Calculated properties

r²SCAN predicts that an In atom (with a share of the trapped electrons; neighbours O at 2.11, 2.13, 2.18, 2.42 and 2.43 Å; nearest metal Ga at 2.63 Å; 3.1 Å from the defect) at interstitial H (charge -1; as a hydroxyl; nearest metals Ga at 2.5 Å, Ga at 2.5 Å, Ga at 2.6 Å, Ga at 2.6 Å and Ga at 2.9 Å) in amorphous In-Ga oxide (In:Ga = 1:5) (remark: not checked against measurements; a learned potential made the glass; metals trap two of the electrons, and in HSE06 such forms are almost never as stable as charge +1; includes a lasting rearrangement of the glass; without the cell's charged background, about 0.2 eV higher per unit of positive charge; with the core hole its sign may differ) has an In 1s binding energy shift in the initial-state approximation, relative to the In mean in the pristine film of -0.11 eV and an initial-state In 1s core-level binding energy shift relative to the same atom in the defect-free structure of -0.30 eV.
r²SCAN predicts that a zinc atom occupying a silicon lattice site in orthorhombic Si2CN4 (space group Aea2, no. 41) (remark: this charge state isn't settled) has a net atomic charge of Zn from Bader analysis, defect charge state +2 of 1.20 e and a net atomic charge of Zn from Bader analysis, defect charge state -4 of 1.22 e.
PBEsol predicts that the band of the bend of OH bonded to Hf and Si (one mode per cell) at the reacting site after the step Hf-O-H* + SiH(NMe2)3 → Hf-O-SiH(NMe2)2* + HNMe2 (earlier: HfCl4 binds at O-H and loses Cl as HCl, then H2O replaces the grafted group's Cl with OH, releasing HCl (three times)) on Q³ α-cristobalite SiO2(101) surface (4.9 SiOH nm⁻²) (1.6 nm² cell) (remark: not checked against measurements; the product may have lower forms) has a surface-normal component of the infrared intensity per cell of 14 km/mol.
HSE06 ΔSCF gives an O atom (bonded to 2 Si at 1.61 to 1.62 Å with an angle of 136°; 2.2 Å from the defect's centre; 2.2 Å into the amorphous SiO2 from the interface at the C face (000-1) of 4H-SiC) at an O vacancy (charge 0; 3.4 Å into the amorphous SiO2 from the interface at the C face (000-1) of 4H-SiC) in a stack of nitrided SiO2 on the polar faces of 4H-SiC (remark: atoms' shifts narrowly missed their lab check; one small model of the interface) an EB(O 1s, with defect) − EB(O 1s, same atom without defect) of 0.03 eV.
G0W0@ωB97X-D3(BJ)//ωB97X-D3(BJ) gives gaseous PH2(NEt2) (name: (diethylamino)phosphine) (remark: not checked against measurements) a vertical ionization energy from occupied level 13 (counted from the HOMO, degenerate levels as one) of 20.8 eV, a vertical ionization energy from occupied level 14 (counted from the HOMO, degenerate levels as one) of 20.9 eV, a vertical ionization energy from occupied level 15 (counted from the HOMO, degenerate levels as one) of 23.3 eV, a vertical ionization energy from occupied level 16 (counted from the HOMO, degenerate levels as one) of 24.5 eV and a vertical ionization energy from occupied level 17 (counted from the HOMO, degenerate levels as one) of 28.1 eV.
r²SCAN+rVV10//rev-vdW-DF2 gives the reaction AlH(dmap)* → Al(dmap)* + H* on Al/Cu-terminated θ-CuAl2(101) (dmap: 1-dimethylamino-2-propoxide) (remark: the same calculation in rev-vdW-DF2 missed its lab check) a forward activation barrier from the adsorbed reactant of 0.35 eV.
r²SCAN-D4/SMD//B3LYP-D4 gives the aqueous cleavage of the Si-B bond of SiH2(OH)-BH3⁻ (a cluster model of boron-doped silicon) by HF with H3O⁺ (3 further explicit waters, etchant at 1 mol/L, its parts already together, direct path with no adduct) (remark: this method missed its lab check) a Gibbs free energy barrier at 25 °C (largest rise from the reactants or any preceding minimum) of 49.8 kJ/mol and a log10 of the pseudo-first-order Eyring rate constant per bond in s⁻¹ at 25 °C and 1 mol/L preassociated etchant of 4.1.
RPBE gives Si diffusion along the Σ19 (116)[1-10] symmetric tilt grain boundary in bcc W (remark: the same calculation in r2SCAN missed its lab check) a ΔE_sub of Si relative to the most stable Si state there of 0.00 eV, an energy of substitutional Si paired with an W-site vacancy, relative to the lowest-energy Si state there of 0.88 eV and an E(Si interstitial or interstitialcy) − E(most stable Si state there) of 0.30 eV.